Calculated properties

formula; symmetry; system; functional; remark; result
AlBiPAs; Pmm2; -; MACE-MPA-0 (machine-learned potential); -; frequency of the lowest Γ-point optical mode (negative values denote imaginary frequencies) -32.20 1/cm
Al2Ga4P3As3; Pm; -; r2SCAN+D3(BJ); doubtful; electron effective mass 0.21 m_0
ScFeCr2O6; R3; -; BLYP; not the ground state; net spin moment 1.08 μB per atom
Lu8O8H7F; R3m; at p = 10 GPa; HSE06; -; "theoretical minimum direct band gap 4.367 eV; hole conductivity effective mass (directional harmonic mean) 1.119 m_0"